First-principles data

* Ruddlesden-Popper Sr3Ti2O7 with 4 Sr replaced by Ca per 2 formula units, lowest arrangement found, stress-free, space group Cmc21, the ideal Ruddlesden-Popper cell's axes a ≤ b: PBEsol (remark: not checked against measurements; includes local shifts around the defects) site-averaged Ti polar displacement δa 0.062 angstrom, mean Ti polar displacement ⟨ub⟩ 0.062 angstrom, c component of the average Ti polar displacement 0.000 angstrom
* acetone adsorbed on diamond(100)-(2×1), with one H on each dimer atom, coverage 0.99 × 10¹⁴ cm⁻², molecular state: rev-vdW-DF2//r²SCAN+rVV10 (remark: not checked against measurements) energy of adsorption, negative when adsorption is favorable -0.29 eV
* amorphous InGaZnO4, Zn atom (bonded to 5 O; 2.76 Å from the defect) at interstitial H (charge -1; as H on metal; nearest metals Zn at 1.7 Å, In at 1.8 Å, Zn at 2.8 Å, In at 2.8 Å and Ga at 2.9 Å): HSE06 on r²SCAN geometries (remark: such values missed their lab check; a learned potential made the glass; usually not the lowest form at this charge) ⁶⁷Zn quadrupole coupling constant (C_Q) -12.1 MHz
* an isolated pair of neutral La and Au atoms, lowest electronic state found, classical scattering by the repulsive part of the potential, La striking Au at rest, by laboratory energy: scalar-relativistic r²SCAN (remark: not checked against measurements) stopping cross section due to elastic nuclear collisions at 171 eV 468 eV Å², stopping cross section due to elastic nuclear collisions at 512 eV 948 eV Å², stopping cross section due to elastic nuclear collisions at 1705 eV 1890 eV Å², stopping cross section due to elastic nuclear collisions at 5116 eV 3200 eV Å²
* one Rh atom on freestanding single-layer graphene hosting a DV(555-777) defect: rev-vdW-DF2 on r²SCAN+rVV10 geometries (remark: not checked against measurements) through-sheet diffusion barrier from where the atom lands 3.31 eV
* gas-phase reaction Re(CO)4 → Re(CO)3 + CO: ωB97M(2)//PBE0-D3(BJ) (remark: not checked against measurements) DH_298 (bond dissociation enthalpy) 205.2 kJ/mol
* hydroxylated α-Al2O3(0001), with 15.3 bridging OH per nm², P atom (in F4P; bonded to 4 F, and to O of the surface) of reacted PF5 (split into F4HOP (with OH from the slab, with no bond to the surface) and F (on Al)), coverage 0.73 per nm²: r²SCAN ΔSCF on r²SCAN+rVV10 geometries (remark: not checked against measurements; other products may be lower) ΔBE(P 2p3/2) vs. gas-phase PF5 (reference P bonded to 5 F) -3.22 eV, initial-state contribution to the phosphorus 2p3/2 chemical shift from phosphorus with 5 bonded fluorine neighbours in PF5 vapour -2.06 eV, screening contribution to the P 2p3/2 binding energy shift with respect to P bound to 5 F atoms in gaseous PF5 -1.16 eV
* bare RuAl(110), surface Ru atom (bonded to 6 Al and 4 Ru, and to C of the adsorbate; 0.1 Å above the adsorbate-free surface's top heavy atom; one of 2 alike) beside reacted Mo(CO)6 (split into C5MoO5 (on Al and Ru) and CO (on Al and Ru)), coverage 1.00 per nm²: r²SCAN ΔSCF on r²SCAN+rVV10 geometries (remark: its lab check passed, but had no case like this; its calibration, in a metal, may not carry over; other products may be lower) BE(Ru 3d5/2) relative to the Fermi edge with single-line experimental calibration 278.70 eV
* one N atom replacing one O atom in a-Ga2O3, for EF at the conduction band minimum and ½N2 and ½O2 reservoirs, at the oxygen site formerly bound to gallium at 1.86, 1.90 and 1.92 Å: HISS (remark: a learned potential made the glass; not checked against measurements, and a related check on crystals missed; one site in one model) ΔEf (charge +1) 6.76 eV, ΔEf (charge -1) 3.12 eV
* shorted ZrO2-based FeCAP (Pca21 phase, (111) orientation) with VN(111) electrodes terminated by nitrogen, film thickness 6 cation planes, misfit strain taken up by rock-salt VN, sharp interfaces, no domain walls, P measured from cubic fluorite: r²SCAN+rVV10 (remark: the same calculation in HSE06 missed its lab check; the electrode is strained by up to 6.5%; an electrode reconstructed) Schottky barrier for electrons ΦBn (P away from the contact) 1.12 eV, electron barrier height for polarization directed toward the interface 1.48 eV, Schottky barrier for holes ΦBp (P away from the contact) 3.29 eV, hole Schottky barrier height with polarization pointing toward the interface 2.93 eV
* Si (elemental silicon), pair made of a C interstitial defect and a Pt substitutional, charge +1, spin 1/2, about Cs symmetry, nucleus: Si with 4 Si at 2.34 to 2.37 Å, 3.43 Å from the atom with the most spin, mean of 2 alike: DD-PBE0 on HSE06 geometries spin-up minus spin-down electron count in the atom's Voronoi cell 0.029 electrons
* HfO2/nitrided-SiO2 gate stack on Si(001), O atom (bonded to 1 Si at 1.62 Å and 2 Hf at 2.11 to 2.31 Å; 0.2 Å into the amorphous SiO2 from the SiO2/HfO2 interface nearest the channel's lower face) in a stack: PBEsol ΔSCF on HSE06 geometries (remark: atoms' shifts narrowly missed their lab check; one small model of the interface; a final state kept from drawing electrons into an empty level) O 1s BE shift (vs. mean line inside the a-SiO2 on top of the channel) -0.27 eV, initial-state contribution to the O 1s core-level shift relative to the mean line position inside the amorphous SiO2 on the upper face of the channel 0.20 eV, core-hole relaxation part of the O 1s chemical shift with respect to the interior average of the amorphous SiO2 on the channel's upper surface -0.47 eV